Calculated properties

1. Ag$_{3}$I$_{2}$ClBr$_{6}$ [C2/m, No. 12]: PET-OMAD-S (machine-learned potential) transverse speed of sound in a polycrystal 0.967 km/s, elastic Debye temperature 105.8 K
2. CsRb3TeSSe4 [Cm]: MACE-MPA-0 (machine-learned potential) transverse speed of sound in a polycrystal 1.291 km/s, elastic Debye temperature 127.3 K
3. Co$_{4}$RhNiAl$_{6}$ intermetallic [Imm2, No. 44]: PET-OMat-S (machine-learned potential) transverse speed of sound in a polycrystal 3.444 km/s, elastic Debye temperature 500.1 K
4. LaY$_{5}$P$_{2}$As$_{4}$ [C2/m, No. 12]: PET-OMat-S (machine-learned potential) transverse speed of sound in a polycrystal 3.008 km/s, elastic Debye temperature 340.0 K
5. Hf$_{4}$TiVN$_{4}$ (hafnium titanium vanadium nitride) [Cm, No. 8]: SevenNet-0 (machine-learned potential) transverse speed of sound in a polycrystal 2.586 km/s, elastic Debye temperature 367.4 K
6. KRbCo4Se4 [Cmmm]: MACE-MPA-0 (machine-learned potential) transverse speed of sound in a polycrystal 1.860 km/s, elastic Debye temperature 223.5 K
7. YSc$_{2}$Ag$_{3}$S$_{6}$ (yttrium scandium silver sulfide) [P31m, No. 157]: r²SCAN transverse speed of sound in a polycrystal 2.242 km/s, elastic Debye temperature 269.5 K
8. Y$_{3}$AgPd$_{2}$Si$_{2}$Ge [Amm2, No. 38]: PET-OMat-S (machine-learned potential) transverse speed of sound in a polycrystal 2.581 km/s, elastic Debye temperature 318.5 K
9. Li2TlAsSe2S2 [#42]: SevenNet-0 (machine-learned potential) (remark: doubtful: it relaxed to a cell whose proportions differ from the given one's by over 8%) transverse speed of sound in a polycrystal 1.211 km/s, elastic Debye temperature 139.8 K
10. K4Ba4Hg4Bi3Sb [P-43m]: SevenNet-l3i5 (machine-learned potential) transverse speed of sound in a polycrystal 0.993 km/s, elastic Debye temperature 98.25 K
11. CoAlGe (cobalt aluminum germanide) [P4/nmm, No. 129]: PBEsol transverse speed of sound in a polycrystal 3.352 km/s, elastic Debye temperature 462.7 K
12. Mg$_{3}$HfTi$_{2}$N$_{6}$ (magnesium hafnium titanium nitride) [C2/m, No. 12]: PBEsol transverse speed of sound in a polycrystal 5.109 km/s, elastic Debye temperature 775.1 K